Crystal & Space group & Case & Method & Remark & Result \\
\hline
rhombohedral Cs$_2$Cd$_2$Br$_3$F$_3$ & R-3m & - & PBEsol & - & hole mass (harmonic mean over directions) 0.481 m_e; shear modulus (Hill average) 19.58 GPa; Young's modulus (Hill average) 50.61 GPa; elastic constant C11 72.05 GPa; elastic constant C12 28.77 GPa \\
GeSi4C5 & R3m & - & mBJ & - & hole mass (harmonic mean over directions) 0.587 m_e \\
orthorhombic CsNbWO$_6$ & Imma & - & PBE & - & hole mass (harmonic mean over directions) 1.634 m_e \\
AgAuSc2O4 & P-6m2 & - & revPBE & - & hole mass (harmonic mean over directions) 0.598 m_e \\
monoclinic Zn$_2$GeSiN$_4$ & Pc & +1.5% (010) biaxial strain & PBEsol & doubtful & hole mass (harmonic mean over directions) 0.683 m_e \\
monoclinic ZrSi$_3$O$_8$ & P2/m & - & vdW-DF-cx & - & hole mass (harmonic mean over directions) 1.777 m_e \\
monoclinic YSc$_2$In$_3$N$_6$ & C2/m & - & PW91 & doubtful & hole mass (harmonic mean over directions) 0.667 m_e \\
trigonal GaSc$_2$BN$_4$ & P3m1 & - & PBEsol & - & hole mass (harmonic mean over directions) 0.629 m_e \\
CePbGa2O6 & R32 & -2.25% uniaxial strain along [0001] & PBE & doubtful: the differences between the cells may be largely numerical noise or rounding & hole mass (harmonic mean over directions) 1.842 m_e \\
trigonal ScBN$_2$ & P3m1 & - & PBEsol & - & hole mass (harmonic mean over directions) 0.974 m_e \\
trigonal Sc$_2$Ge$_2$Te$_5$ & P-3m1 & -3.6% [0001] uniaxial strain, lateral dimensions fixed & rev-vdW-DF2 & - & hole mass (harmonic mean over directions) 0.312 m_e; energy relative to the unstrained cell 7.528 meV/atom; uniaxial stress, positive in tension -2.465 GPa \\
cubic Cs$_2$NaAlF$_6$ & Fm-3m & - & AM05 & doubtful & hole mass (harmonic mean over directions) 3.122 m_e \\
monoclinic Ga$_5$P$_2$As$_2$Sb & Cm & - & PBEsol+D3(BJ) & - & hole mass (harmonic mean over directions) 0.108 m_e \\
elpasolite Rb2KScF6 & Fm-3m & - & PBEsol & doubtful & hole mass (harmonic mean over directions) 5.622 m_e \\
orthorhombic Pb$_2$Zn$_2$TeSe$_3$ & Fmm2 & - & PBE & doubtful & hole mass (harmonic mean over directions) 1.350 m_e \\
cubic Li$_6$MgCl$_8$ & Fm-3m & - & PBE & - & hole mass (harmonic mean over directions) 1.130 m_e \\